Calculated properties

formula & functional & E$_{form}$ [eV/atom] \\
\hline
WC-type osmium monoboride & r²SCAN & -0.26 \\